[DFT (r2SCAN)] ScZrFeCo in F-43m: scandium 3d density of states at the Fermi energy per eV per scandium atom = 0.19, zirconium 4d density of states at the Fermi energy per eV per zirconium atom = 0.27, iron 3d density of states at the Fermi energy per eV per iron atom = 0.38, cobalt 3d density of states at the Fermi energy per eV per cobalt atom = 0.12